{"compound": "beta-Ga2O3", "space_group": "C2/m", "system": "vacancy of Ga next to interstitial H, on the Ga site with 4 O neighbours at a mean 1.84 Å, net spin 2 μB at charge +2 and 1 μB at charge +1", "method": "DD-r2SCAN", "remark": "the same atoms are lower as another defect; the carrier changes its orbital on the way; one vibration describes it poorly; from an extrapolated curve; such barriers missed their lab check, and real ones can be far lower", "electron capture barrier E_b (classical, CCD, initial charge state q = +2) [eV]": 0.21}
{"compound": "ordered Hf0.5Zr0.5O2", "space_group": "Pc, monoclinic", "system": "Mg replacing Hf next to H in an interstitial position (Mg_Hf–H_i), total spin moment of 1 μB in the -2 charge state and 0 μB in the -3 charge state", "method": "HISS", "remark": "one charge is never the lowest (negative U); the pair isn't bound at some charges; one vibration describes it poorly; the host also self-traps holes; such barriers missed their lab check, and real ones can be far lower", "hole capture barrier E_b (classical, CCD, initial charge state q = -3) [eV]": 0.66}